Calculated properties

r2SCAN+rVV10 gives a supported Co_6 cluster on NH2- and NH-covered β-Si3N4(10-10) (4.5 and 4.5 per nm², respectively) (most stable configuration found, no reaction with the surface) (remark: this method missed its lab check; may include a change of the surface itself; an atom lies within the surface; rests on an intact structure that is metastable against reacting with the surface; the program warned about an electronic state) an energy to remove one atom from the cluster as an isolated adatom of 1.99 eV.